a collision-limit estimate on ωB97M(2)//PBE0-D3(BJ) gives the gas-phase reaction Al(NMe2)2(OH) → Al(NMe2)2 + OH (remark: not checked against measurements) a log10 of an upper bound on the high-pressure rate constant in s⁻¹ (200 °C) of -41.6, a log10 of an upper bound on the high-pressure rate constant in s⁻¹ (300 °C) of -31.3 and a log10 of an upper bound on the high-pressure rate constant in s⁻¹ (400 °C) of -24.0.

rev-vdW-DF2 predicts that Co(tmeda) adsorbed on Al/Co-terminated CoAl(110) (tmeda: tetramethylethylenediamine) (remark: this method missed its lab check) has a formation energy (against Co(s), CH4(g), NH3(g) and H2(g)) of 4.49 eV.

CCSD(T)//ωB97X-D3(BJ) predicts that the gas-phase dissociative electron attachment e⁻ + SeMe(NCO) → SeMe⁻ + NCO (remark: not checked against measurements) has a thermochemical threshold energy at 0 K of 0.90 eV.

PBE0-D3(BJ)//ωB97X-D3(BJ) predicts that the splitting of a free CoH₂Cl molecule into neutral CoH₂ and Cl fragments (remark: not checked against measurements; a ground state's spin is unsure; a species has a lower, rearranged form) has a bond dissociation energy at 0 K of 2.12 eV.

r2SCAN with HSE06 band edges gives W on B's site in BN in F-43m (in the growth that favours it most, with chemical potentials relative to the elements of 0 eV for W and -1.6 eV for B) (remark: not converged with the cell's size; not checked against measurements) a formation energy with Fermi level at valence band top (charge +1) of 7.09 eV, a formation energy with Fermi level at valence band top (charge 0) of 11.51 eV, a formation energy with Fermi level at valence band top (charge -1) of 17.25 eV and a formation energy with Fermi level in mid gap of 9.99 eV.

scalar-relativistic MP2 predicts that a pair of neutral Ni and Y atoms in vacuum (zero of energy at infinitely separated atoms, lowest electronic state obtained) (remark: not checked against measurements) has an interaction energy (0.8 Å apart) of 298.6 eV and an interaction energy (0.9 Å apart) of 172.1 eV.

r2SCAN+rVV10 gives a surface Ru atom (bonded to H, 6 Al and 4 Ru; level with the adsorbate-free surface's top heavy atom) beside reacted SiHCl3 (split into Cl2Si (on Ru), H (on Ru) and Cl (on Al and Ru)) on bare RuAl(110) (coverage 1.00 per nm²) (remark: other products may be lower) a bond length Ru-H of 1.84 Å, a shortest bond length Ru-Al of 2.56 Å, a longest bond length Ru-Al of 2.61 Å, a shortest bond length Ru-Ru of 2.95 Å and a longest bond length Ru-Ru of 3.00 Å.

r²SCAN predicts that an O atom (bonded to 2 In, 1 Ga and 1 Zn; 3.43 Å from the defect) at an O vacancy holding one H (charge +1; as H on metal; the missing O was bonded to 1 In, 1 Ga and 1 Zn; nearest metals Zn at 2.0 Å, Ga at 2.0 Å, In at 2.5 Å, Ga at 2.7 Å and Ga at 3.1 Å) in amorphous InGaZnO₄ (a-InGaZnO₄) (remark: such values missed their lab check; a learned potential made the glass; the sign means little, as η is near 1) has a quadrupole coupling C_Q of ¹⁷O of 0.57 MHz and a field-gradient asymmetry η of 0.90.

r2SCAN ΔSCF on r2SCAN+rVV10 geometries gives a surface O atom (bonded to 2 Al, and to Al of the adsorbate; level with the adsorbate-free surface's top heavy atom) beside intact adsorbed AlMe2Cl on clean surface of Al₂O₃ in the amorphous phase (0.90 nm⁻² coverage) (remark: its lab check passed, but had no case like this; one small patch, and a learned potential made the glass; at best metastable, as a reacted form is lower) a core-level O 1s binding energy (from the vacuum level of the adsorbate-free surface, calibrated to one measured line) of 536.89 eV, a core-level O 1s binding-energy shift (relative to the substrate's own line) of 0.02 eV, an initial-state part of the O 1s shift (relative to the substrate's own line) of -0.12 eV and a final-state (screening) part of the O 1s shift (relative to the substrate's own line) of 0.14 eV.

PBEsol on r2SCAN+rVV10 geometries gives a polar o-phase (Pca21) Hf₀.₅Zr₀.₅O₂ (111) film with 5 layers of metal ions and vacuum on both sides (polar c axis, alternating Hf/Zr planes, 2 × (O → 2 F) per 45 Å² surface cell on each side) (remark: not checked against measurements; includes the effect of the field from its faces' net charge) an excess energy per surface area (mean of both faces, relative to the crystal and free HF and H2O at 0 K) of 0.004 J/m², an energy relative to the bulk monoclinic (P21/c) phase and free HF and H2O at 0 K of 56.2 meV per cation and an energy change from the bare film (per O replaced by 2 F, taking up HF and giving off H2O, negative if favorable) of -1.907 eV.

ωB97M-V//r2SCAN+rVV10 predicts that tBuCOOH adsorbed on hydroxylated monoclinic HfO2(-111), with 2.3 terminal OH and 2.3 bridging OH per nm² (molecularly adsorbed at 0.76 per nm²) (remark: not checked against measurements; at best metastable, as a reacted form is lower in r2SCAN+rVV10) has an adsorption energy (negative if bound) of -1.72 eV.

harmonic transition-state theory on rev-vdW-DF2 gives the reaction TiCp(NH)Cl2* → Ti(HCl)CpNCl* on N/Ti-terminated TiN(100) (remark: this method missed its lab check on barriers; only an estimate, as no saddle converged) a log10 of the forward rate constant in s⁻¹ (200 °C) of -13.5, a log10 of the forward rate constant in s⁻¹ (300 °C) of -8.6, a log10 of the forward rate constant in s⁻¹ (400 °C) of -5.1 and a log10 of the backward rate constant in s⁻¹ (300 °C) of 13.1.

LAK on r2SCAN geometries gives an O atom (bonded to 4 In; to 2 In and 1 Zn without the defect; 3.47 Å from the defect) at interstitial H (charge -1; as a hydroxyl; nearest metals In at 2.5 Å, Zn at 2.5 Å, In at 2.9 Å, Zn at 3.0 Å and In at 3.2 Å) in amorphous mixed oxide of indium, gallium and zinc in the atomic proportions 2:2:1 (remark: such values missed their lab check; a learned potential made the glass; metals trap two of the electrons, and in HSE06 such forms are almost never as stable as charge +1; includes a lasting rearrangement of the glass) a quadrupole coupling C_Q of ¹⁷O of -1.40 MHz.

PBE0-D3(BJ)//ωB97X-D3(BJ) gives the gas-phase dissociation Co(acac)2 → Co(acac) + acac (acac: acetylacetonato) (remark: not checked against measurements) a bond dissociation energy at 0 K of 4.60 eV.

r²SCAN predicts that interstitial F in amorphous In-Ga-Zn oxide (In:Ga:Zn = 2:1:3) (charge -1, as a fluoride ion, with F bonded to Zn at 1.99 Å, Zn at 2.00 Å, Zn at 2.34 Å, Zn at 2.36 Å) (remark: a learned potential made the glass) has a highest harmonic wavenumber of the defect's atoms, with the host held of 397 cm-1 and a Bader charge of that F of -0.80 e.

PBE0-D3(BJ)/SMD//B3LYP-D4 predicts that the Si-Si oxidation step for Si in HCl/H₂O₂/H2O solution (cluster model: Si(OH)₃-SiH₃) (multi-step oxidation pathway, 3 extra explicit waters, 1 mol L⁻¹ pre-associated etchant) (remark: this method missed its lab check; the change with temperature is unreliable) has a log10 of the Eyring rate per bond in s⁻¹ (80 °C, 1 mol/L of preassociated etchant) of 0.2.

LDA on r2SCAN+rVV10 geometries gives a free-standing (1̄11) slab of monoclinic (P21/c) ZrO₂ with 5 cation layers (clean surface, 1×2 supercell) (remark: not checked against measurements) a surface energy (mean of both faces) of 1.29 J/m2, an energy relative to the bulk monoclinic (P21/c) phase of 358.3 meV per cation and a magnitude of the difference between its faces' vacuum levels of 0.00 eV.

r2SCAN ΔSCF predicts that a Ga atom (neighbours O at 1.86, 1.87, 1.89, 2.07 and 2.21 Å; nearest metal Ga at 2.72 Å; 3.47 Å from the defect) at interstitial H (charge +1; as a hydroxyl; nearest metals Ga at 2.3 Å, Ga at 2.6 Å, Ga at 2.6 Å, Ga at 2.7 Å and Ga at 2.9 Å) in amorphous ternary oxide containing indium and gallium in a mole ratio of 1 to 5 (remark: not checked against measurements; a learned potential made the glass; without the cell's charged background, about 0.2 eV higher per unit of positive charge) has a core-level Ga 2p binding-energy shift (relative to its element's mean in the defect-free film) of 0.69 eV.

GGA-PBEsol gives NP-LaPtSn (r2SCAN-relaxed structure, b < a < c) a mean Fermi velocity of 3.46 ×10⁵ m/s.

r2SCAN with spin–orbit coupling + Boltzmann transport with a constant relaxation time predicts that LuNi₂Ge₂ in I4/mmm (crystal structure from r2SCAN) (remark: the same calculation in r2SCAN missed its lab check on Hall coefficients for a constant mean free path; the mean Hall coefficient's sign depends on the scattering that is assumed) has an ordinary weak-field Hall coefficient at 295 K (negative if electron-like) (field along a) of 1.83 ×10⁻¹⁰ m³/C, an ordinary weak-field Hall coefficient at 295 K (negative if electron-like) (field along c) of -1.08 ×10⁻¹⁰ m³/C and an ordinary weak-field Hall coefficient at 295 K (negative if electron-like) (averaged over directions) of 0.864 ×10⁻¹⁰ m³/C.

B2GP-PLYP-D3(BJ)//ωB97X-D3(BJ) gives the gas-phase dissociative ionization e⁻ + SnCl2(OEt) → SnCl2 + OEt⁺ (rearranged) + 2 e⁻ (remark: not checked against measurements) a thermochemical threshold energy at 0 K of 7.60 eV.

ωB97M-V//r2SCAN+rVV10 predicts that the etch step *Ni + *OH + HBr(g) → *Ni-Br + H2O(g) (HBr turning OH into H2O; once the site has reacted with 1 HBr) on unpassivated NiO(100) surface (surface unit cell of 1.38 nm²) (remark: not checked against measurements; includes a rearrangement after desorption; no Hubbard U) has a desorption energy of the gaseous product of -0.18 eV.

r²SCAN gives the Rh vacancy on Rh-terminated Pnma Rh2Si(100) (ideal cut, lowest-energy termination) (remark: not checked against measurements; a lower form of the defect may exist) a Vineyard attempt frequency (along [010]) of 0.28 THz and a magnitude of the saddle's imaginary frequency (along [010]) of 0.7 THz.

LC-ωPBE predicts that the •Si≡O3 defect near the SiO₂/Si(110) interface (4.3 Å into the amorphous SiO2 from interface 2, total charge 0, reaction: Si• + HF → Si-F + H) (remark: one path at one site in one model; the released atom ends up bonded, not free; may include a change elsewhere in the stack; the reactants have a lower arrangement; not checked against measurements) has a forward barrier of 0.64 eV.

rev-vdW-DF2 predicts that the reaction Mo((CH3)3CN)2(N(CH3)2)(NH)* → Mo((CH3)3CN)2(N(CH3)2)N* + H* on Mo/N-terminated β-Mo2N(001) (remark: this method missed its lab check; the program warned about an electronic state) has an activation barrier from the adsorbed reactant of 1.24 eV.

RPBE//rev-vdW-DF2 gives CH2C(C)CH adsorbed on Ru(10-15) (remark: the same calculation in rev-vdW-DF2 missed its lab check) a formation energy (against CH4(g) and H2(g)) of 4.81 eV.

HSE predicts that As in an interstitial position in rock-salt magnesium oxide (remark: a lower state may be missing; the host's gap may be too narrow; this method missed its lab check) has a transition level above valence band (+3/+1) of 3.38 eV, a transition level below conduction band (+3/+1) of 3.16 eV, a transition level above valence band (+1/-1) of 3.89 eV and a transition level below conduction band (+1/-1) of 2.65 eV.

r2SCAN-D4//ωB97X-D3(BJ) gives gaseous CHF2Br (name: bromodifluoromethane) an adiabatic ionization energy of 10.82 eV.

rev-vdW-DF2//r2SCAN+rVV10 predicts that the removal of one surface atom as AlCl3(g) on initially clean NiAl(110) after adsorption of 4.3 Cl atoms per nm² (surface unit cell of 0.92 nm²) (remark: not checked against measurements; an upper bound) has a removal energy (at the easiest site found, with any ligands taken from the surface) of 2.07 eV.

r2SCAN+rVV10 gives polar Pca2₁ HfO₂ containing Ca on 3.12% of cation sites together with compensating O-site vacancies on 1.56% of O sites (Hf₃₁CaO₆₃ SQS (one configuration), (001) film strained biaxially by +2%, collective polarization reversal, o-t-o path) (remark: the tetragonal structure is no minimum here, so the path may pass by others) a volume per cation site (at the transition state) of 34.34 Å³ and a computed band gap (at the transition state) of 4.41 eV.

DD-RSH-CAM gives Si-site Al in sinoite (disilicon dinitride oxide) (remark: a lower state may be missing; a further charge may be stable; this method missed its lab check) a highest stable charge of 1 e and a lowest stable charge of -1 e.

vdW-DF2 gives HF adsorbed on the bare (100) facet of Cu (molecularly adsorbed at 0.99 per nm²) (remark: the same calculation in r2SCAN+rVV10 missed its lab check) an adsorption energy (negative if bound) of -0.16 eV.